Simulation summary

Eu2LiNaAs2 in Ibam by r²SCAN -> density 5.51 g/cm³, energy above competing phases 42 meV/atom, cohesive energy 3.21 eV/atom, states at Fermi level 0.16 per eV per atom
BiZnK in P-6m2 by LDA -> density 5.53 g/cm³, states at Fermi level 0.023 per eV per atom
Cr3Cs4Cl12 in Cm by r²SCAN+U -> density 3.41 g/cm³, energy above competing phases 25 meV/atom
Ti2ReO6 in P42/mnm by r²SCAN -> density 6.59 g/cm³, cohesive energy 6.43 eV/atom, states at Fermi level 0.155 per eV per atom
Co3Ca4O9 in P1 by r²SCAN+U -> density 4.42 g/cm³, energy above competing phases 70 meV/atom
CoFe3O6 in Pc by r²SCAN+U -> density 5.48 g/cm³, energy above competing phases 42 meV/atom
LiCuMgF6 in P-31c by r²SCAN -> density 3.86 g/cm³, energy above competing phases 28 meV/atom, cohesive energy 4.09 eV/atom
Sr2MnCrO6 in Cm by r²SCAN+U -> density 5.35 g/cm³, energy above competing phases 29 meV/atom
manganese monoxide (MnO) in Pmn2_1 by r²SCAN+U -> density 4.35 g/cm³, energy above competing phases 24 meV/atom; vs experiment: MnO (manganosite, Fm-3m): density 5.36 g/cm³ (specific gravity of mineral)
AlPdCoTi in F-43m by r²SCAN+rVV10 -> density 7.25 g/cm³, cohesive energy 5.18 eV/atom, states at Fermi level 0.391 per eV per atom
CoFe3GdB in P6/mmm by r²SCAN -> density 8.27 g/cm³, energy above competing phases 78 meV/atom, cohesive energy 4.98 eV/atom, states at Fermi level 0.79 per eV per atom
Sr2CrTaO6 in Fm-3m by r²SCAN+U -> density 6.81 g/cm³
Bi2LaO4I in P4/mmm by r²SCAN -> density 7.89 g/cm³, energy above competing phases -64 meV/atom, cohesive energy 4.69 eV/atom
Cd4Pd7As6 in Im-3m by r²SCAN -> density 9.20 g/cm³, energy above competing phases 92 meV/atom, cohesive energy 3.26 eV/atom, states at Fermi level 0.45 per eV per atom
barium borate (BaB2O4) in C2/c by r²SCAN -> density 3.76 g/cm³, energy above competing phases 13 meV/atom, cohesive energy 6.56 eV/atom; vs experiment: BaB2O4 (β, R3c): density 3.85 g/cm³ (single crystal)
H4POCl in Cm by r²SCAN+D4 -> density 1.55 g/cm³, energy above competing phases 130 meV/atom